Calculated properties

Task: estimate the HSE06-D3(BJ) on r2SCAN+rVV10 geometries result for a bilayer of WSSe (Se-W-S from the bottom) on MoSSe (Se-Mo-S from the bottom) midway between AbA BaB and AbA CbC stacking (sites lettered from the bottom, anions in capitals, strained to a common lattice) (remark: not checked against measurements; sensitive to the layer spacing, which this method didn't relax).
Answer: energy difference ΔE with respect to the AbA BaB stacking order 35.37 meV per unit cell

Task: estimate the r²SCAN result for an O atom (bonded to 2 In, 1 Ga and 1 Zn; to 2 In and 2 Ga without the defect; 3.10 Å from the defect) at an O vacancy (charge 0; the missing O was bonded to 1 In and 2 Ga; nearest metals Ga at 1.6 Å, Ga at 1.8 Å, In at 2.3 Å, Zn at 2.9 Å and Zn at 3.0 Å) in non-crystalline InGaZnO4 (remark: not checked against measurements; a learned potential made the glass; with the core hole its sign may differ).
Answer: initial-state chemical shift of the O 1s binding energy from its mean in the defect-free film -0.04 eV and O 1s BE shift (initial state only, same atom, defective minus pristine) -0.02 eV